Calculated properties

RPBE on rescaled r2SCAN geometries gives S at a vacancy trap on the Ta sublattice of CTa in Fm-3m (S next to 5 Ta and 6 C, host C displaced off the lattice sites, including the vacancy's formation, S taken from S2 gas, removed Ta referred to the pure element) (remark: not checked against measurements) a heat of solution without zero-point correction of 5.61 eV and a zero-point-corrected dissolution energy (zero-point term from r²SCAN) of 5.66 eV.
DFT-r2SCAN gives a single interstitial Sn atom in a-MoN (relaxed from the largest voids, mean over sites) (remark: not checked against measurements; a learned potential made the glass) a heat of solution relative to bulk Sn of 1.51 eV.
RPBE on r2SCAN geometries predicts that substitutional Be on the Os site in AlOs in Pm-3m (remark: not checked against measurements) has a solution energy of Be relative to bulk Be and bulk Os of 0.70 eV.
r2SCAN+rVV10 on rescaled r2SCAN geometries predicts that a He interstitial defect in Al in Fm-3m (most stable site, He taken from He gas) (remark: not checked against measurements) has a heat of solution without zero-point correction of 3.81 eV and a zero-point-corrected dissolution energy (zero-point term from r²SCAN) of 3.89 eV.
RPBE on rescaled r2SCAN geometries predicts that a F interstitial defect in B2Ti in P6/mmm (most stable site, F next to 1 B and 3 Ti, F taken from F2 gas) (remark: not checked against measurements) has a heat of solution without zero-point correction of 4.14 eV and a zero-point-corrected dissolution energy (zero-point term from r²SCAN) of 4.21 eV.
HSE06 on r2SCAN geometries gives a single interstitial Ge atom in a-TiO2 (charge +2, Fermi level at mid-gap, mean over cells' lowest sites) (remark: not checked against measurements; a learned potential made the glass) an insertion energy relative to an isolated Ge atom of -5.38 eV.
PBEsol on r2SCAN geometries predicts that an Ir interstitial defect in NW in Pm-3m (remark: not checked against measurements; it pushes an atom of W off its site) has a heat of solution of Ir from bulk iridium of 2.57 eV.
RPBE on rescaled r2SCAN geometries gives a He interstitial defect in NTi2 in P42/mnm (most stable site, He taken from He gas) (remark: not checked against measurements) a heat of solution without zero-point correction of 3.25 eV and a zero-point-corrected dissolution energy (zero-point term from r²SCAN) of 3.31 eV.
DFT-r2SCAN predicts that Cr on Nb's site in NbN in P-6m2 (rich limits set by the pure elements or spontaneous vacancies, ignoring other compounds) (remark: not checked against measurements) has a Cr impurity formation energy in the Nb-rich limit, referenced to bulk Cr of 2.24 eV and a Cr impurity formation energy in the N-rich limit, referenced to bulk Cr of -0.42 eV.
r2SCAN+rVV10 on rescaled r2SCAN geometries predicts that S at a vacancy trap on the Ni sublattice of Ni3Si in Pm-3m (S next to 11 Ni and 1 Si, one Si atom moved from its own site to a site of Ni, including the vacancy's formation, S taken from S2 gas, removed Ni referred to the pure element) (remark: not checked against measurements) has a heat of solution without zero-point correction of 1.45 eV and a zero-point-corrected dissolution energy (zero-point term from r²SCAN) of 1.46 eV.
RPBE on r2SCAN geometries predicts that substitutional Li on the Ni site in Al3Ni2 in P-3m1 (remark: not checked against measurements) has a solution energy of Li relative to bulk Li and bulk Ni of 1.53 eV.
RPBE on r2SCAN geometries predicts that substitutional Be on the Sc site in Al3Sc in Pm-3m (remark: not checked against measurements) has a solution energy of Be relative to bulk Be and bulk Sc of 3.23 eV.
r2SCAN+rVV10 on r2SCAN geometries gives one extra Tl atom in porous carbon-doped silicon oxide (SiCOH) with two methyl groups for each three Si (charge +1, Fermi level at mid-gap, mean over cells' lowest sites) (remark: not checked against measurements; the glass is a bond-switching model) a heat of solution relative to bulk Tl of 0.41 eV and an insertion energy relative to an isolated Tl atom of -1.95 eV.
RPBE on r2SCAN geometries predicts that substitutional Sc on the Ti site in RuTi in Pm-3m (rich limits set by the pure elements or spontaneous vacancies, ignoring other compounds) (remark: not checked against measurements) has a Sc impurity formation energy in the Ru-rich limit, referenced to bulk Sc of -1.20 eV and a Sc impurity formation energy in the Ti-rich limit, referenced to bulk Sc of 0.28 eV.
optB86b-vdW on r2SCAN geometries predicts that substitutional Cd on the Rh site in AlRh in Pm-3m (rich limits set by the pure elements or spontaneous vacancies, ignoring other compounds) (remark: not checked against measurements; may not be converged with the cell's size) has a Cd impurity formation energy in the Rh-rich limit, referenced to bulk Cd of 3.59 eV and a Cd impurity formation energy in the Al-rich limit, referenced to bulk Cd of 1.85 eV.
PBEsol on r2SCAN geometries gives Sn on V's site in V2N in P-31m (remark: not checked against measurements) a solution energy of Sn relative to bulk Sn and bulk V of 4.33 eV.
DFT-r2SCAN gives substitutional Bi on the Mo site in MoP in P-6m2 (rich limits set by the pure elements or spontaneous vacancies, ignoring other compounds) (remark: not checked against measurements) a Bi impurity formation energy in the Mo-rich limit, referenced to bulk Bi of 6.19 eV and a Bi impurity formation energy in the P-rich limit, referenced to bulk Bi of 4.78 eV.
DFT-r2SCAN gives a Be interstitial defect in AlCV2 in P63/mmc (remark: not checked against measurements) a heat of solution of Be from bulk beryllium of 1.91 eV.
PBEsol on r2SCAN geometries predicts that Cd on Rh's site in RhSi in Pnma (remark: not checked against measurements) has a solution energy of Cd relative to bulk Cd and bulk Rh of 2.84 eV.
optB86b-vdW on r2SCAN geometries predicts that substitutional Hf on the Ti site in NTi in Fm-3m (remark: not checked against measurements) has a solution energy of Hf relative to bulk Hf and bulk Ti of 0.39 eV.
RPBE on r2SCAN geometries gives a single interstitial Pt atom in a-Ti42Si8N50 (relaxed from the largest voids, mean over sites) (remark: not checked against measurements; a learned potential made the glass; the glass settled further at some sites) a heat of solution relative to bulk Pt of -0.32 eV.
RPBE on r2SCAN geometries gives substitutional Ga on the N site in NTa2 in P-31m (the lowest of the inequivalent sites) (remark: not checked against measurements) a Ga impurity formation energy, referenced to bulk Ga and N2 of 5.85 eV.
optB86b-vdW on r2SCAN geometries predicts that substitutional Ca on the Pd site in Pd2Si in P-62m (the lowest of the inequivalent sites, rich limits set by the pure elements or spontaneous vacancies, ignoring other compounds) (remark: not checked against measurements) has a Ca impurity formation energy in the Pd-rich limit, referenced to bulk Ca of -0.11 eV and a Ca impurity formation energy in the Si-rich limit, referenced to bulk Ca of -1.12 eV.
DFT-r2SCAN gives Pd on Nb's site in NbSi2 in P6222 (remark: not checked against measurements) a solution energy of Pd relative to bulk Pd and bulk Nb of 2.12 eV.